Simulation summary

crystal  space group  case  method  softest optical mode frequency at q = 0 (negative if unstable) [cm-1]
C15 Cr2Ta  -  +2% uniaxial strain along [111]  PET-OMAD-S (machine-learned potential)  140.5
TiSc2O5  Cmc21  -  DFT (r2SCAN)  45.77
ordered Cd0.2Zn0.8S0.2Te0.8  I-4  on the lattice of MgZn4STe4  DFT (PBEsol)  55.55
InCu4Au  F-43m  -  DFT (r2SCAN)  75.10